DFT results

compound, space group, theory, mean As-site bond distance (CN = 7) [Å]
NaMg₄LaAs₄, "P2/m, no. 10", DFT-PBEsol, 2.857